DFT results

crystal	theory	Fe-I bond length to the leaving ligand in the reactant [Å]	Wiberg-Mayer bond order to the leaving group (total)	relaxed force constant of the bond that breaks [N/m]	sum of Bader atomic charges over the leaving ligand in the reactant [e]	D$_e$ to unrelaxed fragments [kJ/mol]
the gas-phase reaction FeI2 → FeI + I	PBE0-D3(BJ)	2.472	0.71	168	-0.52	366